DFT results

monoclinic zirconium(IV) oxide (P2$_1$/c, no. 14), substitutional Ag impurity at the Zr site (AgZr), charge -2, spin 1/2, about C1 symmetry, nucleus: Zr with 7 O at 1.97 to 2.28 Å, 3.84 Å from the atom with the most spin / PBEsol on HSE06 geometries (remark: hardly checked against measurements for such a metal; the isotropic part lacks core polarization) / axial ⁹¹Zr hyperfine coupling b (A∥ = a + 2b) -1.41 MHz
HfZrO4 (Pc), W on Hf's site, polar orthorhombic phase, Hf and Zr in alternate (001) planes, charge +1, spin 1/2, about C1 symmetry, nucleus: Zr with 7 O at 2.03 to 2.28 Å, 3.49 Å from the atom with the most spin / PBEsol on HSE06 geometries (remark: hardly checked against measurements for such a metal; the isotropic part lacks core polarization) / axial ⁹¹Zr hyperfine coupling b (A∥ = a + 2b) -0.27 MHz